Calculated properties

PtIrSi [F-43m], As replacing Si (AsSi), sublattice concentration 1/8 | vdW-DF3-opt1 (remark: doubtful: it includes the strain energy of another functional's geometry) | substitution energy 1.8 eV
Mo3S2SeTe3 [Cm] | rVV10 | formation energy -0.5 eV atom⁻¹
Zr3FeCu [C2/m], (100) surface, 11.8 Å film | r²SCAN+rVV10 | computed energy gap 0.0 eV
delafossite copper indium oxide, W replacing Cu (WCu), sublattice concentration 1/7 | vdW-DF-cx+U (remark: doubtful) | net magnetic moment of the simulation cell (spin only) 1.002 μB